First-principles data

With DFT (r2SCAN), we obtain for CaSiO3 (space group P2_1/c) a net magnetic moment of 0.0 μB/atom.